diamond cubic silicon (Fd-3m, cubic), Znᵢ defect, M_tot = 1 μ_B at q = +1, M_tot = 0 μ_B at q = 0 by DD-r²SCAN → ΔQ (+1/0) 0.27 amu^½ Å, largest single-atom relaxation between charge states +1 and 0 0.01 Å
monoclinic hafnium oxide (P2₁/c, monoclinic), (Va_{O}–In_{Hf}) defect complex, 3-coordinate O site, mean O–Hf bond length 2.08 Å, spin-only moments 1 μB (charge 0) and 0 μB (charge -1) by DD-r²SCAN (remark: one charge is never the lowest (negative U)) → ΔQ (0/-1) 6.94 amu^½ Å, largest single-atom relaxation between charge states 0 and -1 0.62 Å
alpha-Al2O3 (R-3c), Ru on Al's site, net spin 2 μB at charge -3 and 1 μB at charge -4, in a metastable form at charge -3 by DD-r²SCAN (remark: one charge is never the lowest (negative U); an unsure charge correction) → ΔQ (-3/-4) 9.47 amu^½ Å, largest single-atom relaxation between charge states -3 and -4 1.19 Å
α-quartz SiO2 (P3221), Se on O's site, net spin 1 μB at charge -1 and 0 μB at charge -2, in a metastable form at charge -1 by DD-r²SCAN (remark: one charge is never the lowest (negative U)) → ΔQ (-1/-2) 3.96 amu^½ Å, largest single-atom relaxation between charge states -1 and -2 0.26 Å
4H-silicon carbide, Re_{Si} defect, at the h site of Si, total magnetic moment 1 μ_B for q = 0 and 0 μ_B for q = -1 by r²SCAN → ΔQ (0/-1) 0.84 amu^½ Å, largest single-atom relaxation between charge states 0 and -1 0.06 Å
zincblende SiGe, Pd_{Si} defect, chemically ordered alloy, total spin moment of 1 μ_B in the +1 charge state and 0 μ_B in the 0 charge state by r²SCAN (remark: the same atoms are lower as another defect; the spin is unsure) → ΔQ (+1/0) 3.62 amu^½ Å, largest single-atom relaxation between charge states +1 and 0 0.15 Å
diamond (carbon), Ga_{C} defect, M_tot = 2 μ_B at q = +1, M_tot = 1 μ_B at q = 0 by HSE06 → ΔQ (+1/0) 0.57 amu^½ Å, largest single-atom relaxation between charge states +1 and 0 0.05 Å
interstitial hydrogen near the interfaces of Si₃N₄ with the two polar faces of GaN, in a-Si₃N₄, 0.9 Å from the Si₃N₄/GaN(000-1) interface (N face, interface 2), bound to 1 N for q = +1 and 1 Si for q = -1 by HSE06 (remark: one site in one model; one charge is only metastable; this method missed its lab check; includes rebonding) → ΔQ (+1/0) 4.8 amu^½ Å
monoclinic gallium oxide, N_{O} defect, 3-coordinate O site, mean O–Ga bond length 1.87 Å, spin-only moments 0 μB (charge +1) and 1 μB (charge 0) by DD-r²SCAN → ΔQ (+1/0) 4.28 amu^½ Å, largest single-atom relaxation between charge states +1 and 0 0.59 Å
O vacancy near the interface of SiO₂ on 4H-SiC, polar (0001)/(000-1) faces, 3.8 Å deep in a-SiO₂ on C-face 4H-SiC (000-1), interface 2, 2 Si neighbours by HSE06 (remark: one site in one model; a metastable level; this method missed its lab check; includes rebonding) → ΔQ (+2/+1) 7.8 amu^½ Å
IGZO (InGaZnO₄) (P2/m, monoclinic), Zn_{Ga} defect, cation-ordered structure, total magnetic moment 2 μB for q = +1 and 1 μB for q = 0, metastable configuration at q = +1 by DD-r²SCAN → ΔQ (+1/0) 3.31 amu^½ Å, largest single-atom relaxation between charge states +1 and 0 0.20 Å
missing N atom near the interface of an Al₂O₃ film on GaN(0001), 3.5 Å deep in GaN from interface 2, the N-polar (000-1) face of GaN in contact with Al₂O₃, 4-fold Ga coordinated by HSE06 (remark: one site in one model; this method missed its lab check; includes rebonding) → ΔQ (+1/-1) 6.6 amu^½ Å
O_i near the a-HfO₂/a-In₃GaZn₂O₈ interface, distance to interface 1 = 2.8 Å, in a-HfO₂, local coordination 3 Hf + 1 O at q = +2, 3 Hf at q = -2 by HSE06 (remark: one site in one model; a metastable level; the glass itself may hold the carrier; the defect moves or rebonds away from this site; this method missed its lab check; includes rebonding) → ΔQ (0/-1) 8.2 amu^½ Å
HZO (HfZrO₄) (Pc, monoclinic), Pt_{Hf} defect, overall spin moment 0 μB when the defect charge is -2, 1 μB when it is -3, metastable arrangement when it is -3 by HISS (remark: one charge is never the lowest (negative U)) → ΔQ (-2/-3) 2.44 amu^½ Å, largest single-atom relaxation between charge states -2 and -3 0.28 Å
beta-Si3N4 (P63/m), interstitial H next to interstitial O, net spin 1 μB at charge 0 and 0 μB at charge -1, in a metastable form at charge 0 by r²SCAN (remark: one charge is never the lowest (negative U)) → ΔQ (0/-1) 2.61 amu^½ Å, largest single-atom relaxation between charge states 0 and -1 0.36 Å
O3≡Ge• dangling bond near the GeO₂/Ge(001) interface, 3.6 Å into the a-GeO₂ from interface 2 by HSE06 (remark: one site in one model; not converged with the cell's size; this method missed its lab check; includes rebonding) → ΔQ (+1/0) 18.2 amu^½ Å